Computed values

According to r²SCAN+rVV10//rev-vdW-DF2, splitting of SiHOC(CH3)(CHC(CH3)(O))* on Ru(10-11) into co-product adsorbates acetylacetonate (acac*) and SiH* (acac: acetylacetonate) (remark: the same calculation in rev-vdW-DF2 missed its lab check) has a forward activation barrier from the adsorbed reactant of 0.36 eV.

According to optB88-vdW//rev-vdW-DF2, the reaction RhF3* → RhF2* + F* on Al/Rh-terminated RhAl(110) (remark: the same calculation in rev-vdW-DF2 missed its lab check) has a forward activation barrier from the adsorbed reactant of 0.45 eV.

At the r²SCAN+rVV10//rev-vdW-DF2 level, BH2Cl(ads) → BHCl(ads) + H(ads) on the Mo(111) surface (remark: the same calculation in rev-vdW-DF2 missed its lab check; the barrier may be far too high, as the path may not begin at the reactant's lowest pose; a reactant or product has no intact minimum; further bonds break past the saddle) shows a forward activation barrier from the adsorbed reactant of 0.38 eV and an apparent activation barrier, referenced to the gas-phase reactant of -2.42 eV.

According to rev-vdW-DF2, the decomposition of CH3CCHC* into CH2CCHC* and H* over Ni/Si-terminated NiSi(010) (lattice constants ordered b < a < c) (remark: this method missed its lab check) has a forward activation barrier from the adsorbed reactant of 0.98 eV.

At the rev-vdW-DF2 level, the dissociation step cyclo[CH2CHCHCHCHCH]_ads → C6H6_ads + H_ads on the Rh(211) slab (remark: this method missed its lab check) shows a forward activation barrier from the adsorbed reactant of 0.38 eV.

At the rev-vdW-DF2 level, the reaction Ti(N(CH3)2)2(NH3)Cl* → Ti(N(CH3)2)2(NH2)Cl* + H* on N/Ti-terminated TiN(100) (remark: this method missed its lab check) shows a forward activation barrier from the adsorbed reactant of 0.56 eV.

According to optB88-vdW//rev-vdW-DF2, CHC(O)O(ads) → CC(O)O(ads) + H(ads) on the Ir(211) surface (remark: the same calculation in rev-vdW-DF2 missed its lab check; the saddle has no imaginary mode on a rigid slab; the saddle is mainly another motion than the bond's breaking) has a forward activation barrier from the adsorbed reactant of 0.87 eV.

According to r²SCAN+rVV10//rev-vdW-DF2, the reaction HN(CH3)2* → N(CH3)2* + H* on Si-terminated MnP-type RhSi(011) (axes b < a < c) (remark: the same calculation in rev-vdW-DF2 missed its lab check) has a forward activation barrier from the adsorbed reactant of 0.92 eV and an apparent activation barrier, referenced to the gas-phase reactant of -0.87 eV.